Compound & System & Method & Remark & ¹⁷O quadrupolar coupling constant C_Q [MHz] & η_Q \\
\hline
amorphous InGaZnO4 of low density (5.24 g/cm³) & O atom (of a hydroxyl; neighbours Zn at 2.04 Å (which has 4 O), Zn at 2.18 Å (5 O), In at 2.24 Å (5 O); H at 0.968 Å; 0.97 Å from the defect) at interstitial H (charge -1; as a hydroxyl; nearest metals Zn at 2.5 Å, In at 2.7 Å, Zn at 2.7 Å, Ga at 3.0 Å and Zn at 3.2 Å) & HSE06 on r²SCAN geometries & such values missed their lab check; a learned potential made the glass; metals trap two of the electrons, and in HSE06 such forms are almost never as stable as charge +1; includes a lasting rearrangement of the glass & -6.63 & 0.28 \\